With hybrid DFT (HSE06), we obtain for CaO2 (calcium dioxide) in C2/c a heat of formation of -2.0 eV per atom. Experiment gives CaO2 (I4/mmm) a formation enthalpy of -157.5 kcal/mol.

With r2SCAN-L, we obtain for WNb2VC4 in Pmm2 (remark: doubtful: it includes the strain energy of another functional's geometry) a heat of formation of -0.2 eV per atom.

With DFT (LDA), we obtain for ordered Mg0.5Zn0.5KF3 in Fm-3m a heat of formation of -3.2 eV per atom.

With SevenNet-l3i5 (machine-learned potential), we obtain for V2Si in I4/mcm a heat of formation of -0.4 eV per atom.

With hybrid DFT (HSE06), we obtain for Pb6HgSTe6 in R3m a heat of formation of -0.4 eV per atom.

Calculations on WNbC2 in Amm2 with DFT (r2SCAN) yield a heat of formation of -0.2 eV per atom.

With rVV10, we obtain for Hf3S2 in I4/mmm a heat of formation of -1.2 eV per atom.

Calculations on Pt2PdAl in P4/mbm with AM05 yield a heat of formation of -0.7 eV per atom.

With r2SCAN+rVV10, we obtain for Co4S3OCl4 in P3m1 a heat of formation of -0.8 eV per atom.

With DFT (r2SCAN), we obtain for VRuAgZn in F-43m a heat of formation of 0.1 eV per atom.

Calculations on Ti2SiGe in Amm2 with optB88-vdW yield a heat of formation of -0.6 eV per atom.

Calculations on VWRhPt in Pmmm with DFT (PBEsol) yield a heat of formation of -0.4 eV per atom.

With DFT (PBEsol), we obtain for MgAl2B6 in R-3m a heat of formation of -0.1 eV per atom.

Calculations on ZrMo3S4Se2Te2 in P1 with r2SCAN+D3(BJ) yield a heat of formation of -0.9 eV per atom.

With DFT (r2SCAN), we obtain for ZrTaSi2 in Pmc21 a heat of formation of -0.7 eV per atom.

With hybrid DFT (HSE06), we obtain for Mo2WB6 in R-3m a heat of formation of -0.2 eV per atom.

With vdW-DF3-opt1, we obtain for TaW2Ge6 in C222 a heat of formation of 0.0 eV per atom.

With DFT (r2SCAN), we obtain for Sr2AuSb in Fm-3m a heat of formation of -1.1 eV per atom.

With DFT (PBEsol), we obtain for VNi in P4/mmm a heat of formation of -0.2 eV per atom.

Calculations on TaMo5Ir2 in P-4m2 with rVV10 (remark: doubtful: it includes the strain energy of another functional's geometry) yield a heat of formation of -0.1 eV per atom.

Calculations on Y3TiN4 in Cmmm with DFT (PBEsol) yield a heat of formation of -1.8 eV per atom.

With DFT (LDA), we obtain for HfZnNiAl in F-43m a heat of formation of -0.5 eV per atom.

Calculations on ZrZnSi in P-6m2 with hybrid DFT (HSE06) yield a heat of formation of -0.6 eV per atom.

With WC, we obtain for YAu2Si2 in I4/mmm a heat of formation of -0.6 eV per atom.